{"compound": "Cr5Pt3", "space_group": "Cmmm", "system": "gold on the platinum site (next to 8 Cr and 4 Pt), 1 in 12", "method": "PET-OMat-S (machine-learned potential)", "substitution energy [eV]": 1.18}